r²SCAN gives a Sc<sub>4</sub>LaO<sub>6</sub>(025) slab in Cmcm, #63 a surface energy of 1.10 J/m2.
r²SCAN gives a W<sub>11</sub>TaTi<sub>8</sub>N<sub>20</sub>(101) slab in Pm, #6 a surface energy of 2.65 J/m2.
r²SCAN predicts that a Ga<sub>5</sub>Nb<sub>6</sub>Ge<sub>2</sub>Si<sub>5</sub>(001) slab in Pmma, #51 has a surface energy of 1.01 J/m2.
r²SCAN predicts that the (110) surface of Sr4HfIr2TaO12 in P-1 has a surface energy of 1.40 J/m2.
r2SCAN+rVV10 predicts that the (100) surface of AcSBr in Pnma has a surface energy of 0.59 J/m2.
r²SCAN gives a Ga<sub>8</sub>Co<sub>9</sub>Sb<sub>2</sub>(1-30) slab in P-1, #2 a surface energy of 1.15 J/m2.
r2SCAN+U+rVV10 gives a Cu<sub>3</sub>O<sub>4</sub>(130) slab in C2/m, #12 a surface energy of 0.56 J/m2.
r²SCAN predicts that a stannite-type SnHgCu<sub>2</sub>Se<sub>4</sub>(101) slab has a surface energy of 0.37 J/m2.